First-principles data

With DFT (LDA), we obtain for C$_{6}$H$_{5}$NO$_{2}$ [P$\bar{1}$] (at 1 GPa) a calculated smallest direct gap of 3.183 eV.
Calculations on ScTi$_{5}$N$_{6}$ [C2/m] (at 4 GPa) with DFT (r2SCAN) yield a lattice constant a of 5.218 Å, a lattice constant b of 9.033 Å, a lattice constant c of 5.217 Å, a density of 5.276 g/cm³, a mean distance to the nearest neighbour of 2.107 Å and a shortest distance from N to its first shell of neighbours of 2.096 Å.